tantalum monophosphide in I41md, no. 109, uniaxial [110] strain of -2.4% by B1WC → E(ε) − E(0) 13.82 meV/atom, uniaxial stress σ (positive in tension) -11.77 GPa
Ge13C in I-4m2, +2% biaxial strain in the (001) plane by PET-OMAD-S (machine-learned potential) → E(ε) − E(0) 5.895 meV/atom, average in-plane stress (tensile positive) 2.240 GPa
germanium in P43212, no. 96, (001) in-plane biaxial strain of +1.5% by Tersoff (force field) → E(ε) − E(0) 3.248 meV/atom, average in-plane stress (tensile positive) 1.576 GPa
Ga2Se2Te in I41md, no. 109, under biaxial strain of +4.5% in the (100) plane, other dimensions fixed by MS1 → E(ε) − E(0) 18.83 meV/atom, average in-plane stress (tensile positive) 2.273 GPa
Sb2S2Te in R-3m, no. 166, (0001) in-plane biaxial strain of +0.75% by PBEsol+D3 → E(ε) − E(0) 0.777 meV/atom, average in-plane stress (tensile positive) 0.639 GPa
Nb2AlC in R-3m, no. 166, (0001) in-plane biaxial strain of -1.5% by PET-MAD-S 1.6 (machine-learned potential) → E(ε) − E(0) 4.884 meV/atom, average in-plane stress (tensile positive) -3.810 GPa
Na2Bi2O2SSe in P4mm, no. 99, uniaxial [001] strain of +0.75% by PBEsol → E(ε) − E(0) 0.238 meV/atom, uniaxial stress σ (positive in tension) 0.544 GPa
Cu2Al2SeSTe2 in C2, no. 5, uniaxial [010] strain of +3% by optB88-vdW → E(ε) − E(0) 2.859 meV/atom, uniaxial stress σ (positive in tension) 1.313 GPa